compound, symmetry, theory, result
Sc2Ni2Sn, Cmmm, DFT-r2SCAN, density of states at the Fermi level with spin-orbit coupling 0.60 per eV per atom
Mg2NiSn2, I4_1/amd, DFT-r2SCAN, density of states at the Fermi level with spin-orbit coupling 0.40 per eV per atom
ZrPdAuGa, F-43m, DFT-r2SCAN, density of states at the Fermi level with spin-orbit coupling 0.39 per eV per atom
Ir5In2B4, Cm, DFT-r2SCAN, density of states at the Fermi level with spin-orbit coupling 0.30 per eV per atom
CaLa2Pt9, R-3m, DFT-r2SCAN, density of states at the Fermi level with spin-orbit coupling 0.72 per eV per atom; atomisation energy per atom including spin-orbit effects 5.57 eV atom⁻¹
TaVSi, P-62m, DFT-r2SCAN, density of states at the Fermi level with spin-orbit coupling 0.25 per eV per atom; atomisation energy per atom including spin-orbit effects 6.22 eV atom⁻¹
La4GeTeS2, P2/m, r2SCAN+rVV10, density of states at the Fermi level with spin-orbit coupling 0.38 per eV per atom
Pt2SbTe, R3m, r2SCAN+rVV10, density of states at the Fermi level with spin-orbit coupling 0.41 per eV per atom
TiSn, Pnma, DFT-r2SCAN, density of states at the Fermi level with spin-orbit coupling 0.31 per eV per atom
LaInBi3, P2_1/m, r2SCAN+rVV10, density of states at the Fermi level with spin-orbit coupling 0.36 per eV per atom
TbPtP, P-6m2, DFT-r2SCAN, density of states at the Fermi level with spin-orbit coupling 0.39 per eV per atom
Nb3Te5, P1, r2SCAN+rVV10, density of states at the Fermi level with spin-orbit coupling 0.25 per eV per atom
Ag5Au6Ga, Cmmm, DFT-r2SCAN, density of states at the Fermi level with spin-orbit coupling 0.31 per eV per atom
ZnInSn2, P4/mmm, DFT-r2SCAN, density of states at the Fermi level with spin-orbit coupling 0.47 per eV per atom
Ni3Co2Sb(PO4)6, P1, r2SCAN+U, density of states at the Fermi level with spin-orbit coupling 0.12 per eV per atom
Y3HfAl8, P3m1, DFT-r2SCAN, density of states at the Fermi level with spin-orbit coupling 0.43 per eV per atom; atomisation energy per atom including spin-orbit effects 4.44 eV atom⁻¹
Sc2RhPt3Si4, P-4m2, DFT-r2SCAN, density of states at the Fermi level with spin-orbit coupling 0.39 per eV per atom; atomisation energy per atom including spin-orbit effects 5.79 eV atom⁻¹
TiV2Pt, P4_2/mmc, DFT-r2SCAN, density of states at the Fermi level with spin-orbit coupling 0.74 per eV per atom; atomisation energy per atom including spin-orbit effects 5.34 eV atom⁻¹
CaIrInSn, Amm2, DFT-r2SCAN, density of states at the Fermi level with spin-orbit coupling 0.40 per eV per atom
Pd5PtZn4, P4/mmm, DFT-r2SCAN, density of states at the Fermi level with spin-orbit coupling 0.33 per eV per atom
LaAm3N4, Cmmm, DFT-r2SCAN, density of states at the Fermi level with spin-orbit coupling 0.97 per eV per atom
YAu3Ga2, C2/m, DFT-r2SCAN, density of states at the Fermi level with spin-orbit coupling 0.28 per eV per atom
VAsTe, Immm, DFT-r2SCAN, density of states at the Fermi level with spin-orbit coupling 0.30 per eV per atom
CaY3Pt8, P3m1, DFT-r2SCAN, density of states at the Fermi level with spin-orbit coupling 0.57 per eV per atom; atomisation energy per atom including spin-orbit effects 5.69 eV atom⁻¹